First-principles data

ωB97M-V/SMD//B3LYP-D4 with no outer waters predicts that the [WO<sub>2</sub>(C<sub>2</sub>H<sub>4</sub>O<sub>2</sub>)(OH)<sub>2</sub>(H<sub>2</sub>O)] species in an aqueous medium (distorted octahedral, singlet, ligand bound by 1 carboxyl O, protonated at carboxyl O; ligand, in any protonation state: acetate) has a HOMO energy of -10.774 eV, a LUMO energy (may be a diffuse state) of 0.729 eV, a continuum solvation energy of -133.5 kJ/mol and a dipole moment of 14.37 D.

optB88-vdW//r2SCAN+rVV10 predicts that the reaction [C6H13S]* + Ru(tmm)(CO)3 → [C6H13S]Ru(tmm)(CO)2* + CO (Ru(tmm)(CO)3 = tricarbonyl(trimethylenemethane)ruthenium) at a full inhibitor layer of hexanethiol (bound by HexSH → C6H13S* + ½ H2; 5.6 per nm²) on clean TiN (100) facet (1.78 nm² cell) (remark: not checked against measurements; from a constrained structure, not a true saddle) has a transition-state energy (relative to the separated reactants) of 6.47 eV.

optB88-vdW//rev-vdW-DF2 gives Ti(C<sub>2</sub>H<sub>5</sub>)I<sub>3</sub> on the γ-TiAl(110) surface terminated by Al (remark: the same calculation in rev-vdW-DF2 missed its lab check) a formation energy (against Ti(s), CH4(g), HI(g) and H2(g)) of -4.60 eV.

HISS predicts that substitutional Cl on the O site in amorphous In-Ga-O (In:Ga = 3:1) (mean over sites) (remark: a learned potential made the glass; not checked against measurements; some sites trap no further electrons; some of its traps are shallow in r2SCAN, and may ionise in a larger cell) has a transition level below conduction band (+1/-1) of -0.54 eV.

transition-state theory with Eckart tunneling on r2SCAN-D4//ωB97X-D3(BJ) predicts that the gas-phase oxidative addition Rh(CH2CHCH2)(CO)2 + SiH2Cl2 → RhH(CH2CHCH2)(SiHCl2)(CO)2 (remark: the same calculation in ωB97M-V missed its lab check on rates; part of the path wasn't followed, so the barrier may be higher; a lower saddle may exist; overstated, as the saddle lies below the reactants; may be far slower at low pressure) has a log10 of the rate constant in cm³ molecule⁻¹ s⁻¹ (100 °C, high-pressure limit) of -15.6, a log10 of the rate constant in cm³ molecule⁻¹ s⁻¹ (200 °C, high-pressure limit) of -15.6, a log10 of the rate constant in cm³ molecule⁻¹ s⁻¹ (300 °C, high-pressure limit) of -15.6 and a log10 of the rate constant in cm³ molecule⁻¹ s⁻¹ (400 °C, high-pressure limit) of -15.6.

HSE06 on r2SCAN geometries predicts that an O atom (bonded to 1 In, 1 Ga and 2 Zn; 3.36 Å from the defect) at an O vacancy holding one H (charge -1; as H on metal; the missing O was bonded to 1 In and 2 Ga; nearest metals Ga at 1.8 Å, Ga at 2.0 Å, Ga at 2.8 Å, In at 3.0 Å and Zn at 3.3 Å) in amorphous mixed oxide of indium, gallium and zinc in the atomic proportions 1:3:2 (remark: such values missed their lab check; a learned potential made the glass; metals trap two of the electrons, and in HSE06 such forms are almost never as stable as charge +1; includes a lasting rearrangement of the glass) has a quadrupole coupling C_Q of ¹⁷O of -2.31 MHz.

ωB97M-V//ωB97X-D3(BJ) gives TaOI⁻(g) → TaI(g) + O⁻(g) (remark: not checked against measurements; a ground state's spin is unsure) a dissociation energy at 0 K of 8.77 eV.

LDA on r2SCAN+rVV10 geometries gives a freestanding (100)-oriented antipolar Pbca ZrO<sub>2</sub> thin film with a thickness of 6 cation layers (indexed on a 10.1 × 5.3 × 5.1 Å cell, with 4 H2O taken up on each face per 27 Å² cell) (remark: not checked against measurements; some molecules are loosely bound and turn easily; sensitive to the arrangement of H) a magnitude of the difference between its faces' vacuum levels of 0.01 eV.